Calculated properties

Crystal	System	Theory	Remark	Result
H penetration into Pt(111)	2.1 H atoms/nm², from its most stable site on the surface to that up to 2.15 Å deep, no tunneling	rev-vdW-DF2 + harmonic transition-state theory	-	log10 k (k in s⁻¹) at 200 °C 4.1; log10 k (k in s⁻¹) at 300 °C 5.7; log10 k (k in s⁻¹) at 400 °C 6.9
H_i near the a-HfO2/a-In2O3 interface	2.1 Å into the amorphous In2O3 from interface 2, bonded to 1 O at charge +1, bonded to 1 In at charge -1	TASK	one site in one model; one charge is only metastable; includes a wider rearrangement of the stack; not converged with the cell's size; its depth differs with its charge; the same calculation in HSE06 missed its lab check	(+1/-1) charge transition level above the a-In2O3 VBM 3.33 eV
Au adatom at the S surface of suspended single-layer Janus 2H-MoSSe	-	dielectric-dependent range-separated hybrid r2SCAN	-	most stable charge state for EF at midgap 0.00 e; most positive stable charge state 1 e; smallest stable q (signed) -1 e
Ge(SiH3)(OH)2-SiH3 + OH⁻ + N(CH3)4⁺ reaction (aqueous, Ge-Si cleavage, SiGe cluster model)	3 further explicit waters, etchant at 1 mol/L, its parts already together, associative path	r2SCAN-D4/SMD//B3LYP-D4	this method missed its lab check; ωB97M-V's barriers for Ge and SiGe are far above those from measured etch rates	free energy of activation ΔG_act (25 °C, max. rise from reactants or any prior minimum) 72.6 kJ/mol; log10 of the Eyring rate constant per bond (s⁻¹) at 25 °C and 1 M preassociated etchant 0.1
bare Ru(0001)	dicarbonyl(cyclopentadienyl)(ethyl)ruthenium adsorbed on a full inhibitor layer of acetic acid (bound by AcOH → C2H3O2* + ½ H2; 7.6 per nm²), 1.57 nm² cell, gas at 10 Pa	transition-state theory on optB88-vdW//r2SCAN+rVV10	not checked against measurements; with estimated vibrations	log₁₀ of the equilibrium fractional surface coverage of the undissociated molecule at 250 °C, reactions excluded -9.1
the gas-phase dissociative electron attachment e⁻ + InCl2(OEt) → InCl(OEt)⁻ + Cl	-	B2GP-PLYP-D3(BJ)//ωB97X-D3(BJ)	not checked against measurements	thermochemical threshold at 0 K 0.65 eV
an isolated pair of neutral Ne and Te atoms	lowest electronic state found, the interaction energy over the bare nuclei's repulsion	scalar-relativistic r2SCAN	not checked against measurements	φ(r = 0.5 Å) 0.0677; φ(r = 0.6 Å) 0.0465; φ(r = 0.7 Å) 0.0334; φ(r = 0.8 Å) 0.0244; φ(r = 0.9 Å) 0.0172; φ(r = 1 Å) 0.0119
gas-phase reaction CrCl3 → CrCl2 + Cl	-	a collision-limit estimate on ωB97M(2)//PBE0-D3(BJ)	not checked against measurements	log10 k∞ (s⁻¹), upper bound, 200 °C -15.7; log10 k∞ (s⁻¹), upper bound, 300 °C -10.1; log10 k∞ (s⁻¹), upper bound, 400 °C -6.1
an N vacancy near the interface of Si3N4 on Si(001)	4.3 Å into the amorphous Si3N4 from interface 2, at a site bonded to 3 Si	DFT-HSE06	one site in one model; this method missed its lab check	Fermi-contact term A_iso for Si-29, atom of highest spin density, q = 0 -804.3 MHz
O adsorbed on free-standing single-layer GaS	-	rev-vdW-DF2	-	most stable charge state for EF at midgap 0.00 e
bare Ir(111)	Cl atom (bonded to 3 Ir of the surface) of reacted SiCl2 (split into ClSi (on Ir) and Cl (on Ir)), coverage 0.98 per nm²	r2SCAN ΔSCF on r2SCAN+rVV10 geometries	its lab check passed, but had no case like this; other products may be lower	Cl 2p3/2 core-level binding energy (CLBE, Fermi-level reference, aligned to one measured peak) 198.72 eV
2H-MoSe2:Re (P63/mmc, [Re] = 3.2×10²⁰ cm⁻³, 2% of Mo sites)	bulk layered crystal, periodic array of neutral dopants, at the undoped r2SCAN+rVV10 lattice, no spin-orbit coupling	r2SCAN on r2SCAN+rVV10 geometries	not checked against measurements	scattering potential of the dopant for conduction electrons (product of cell volume and r.m.s. matrix element, wave vector change 0.76 Å⁻¹, 0.00 eV from the band edge) 28 eV Å³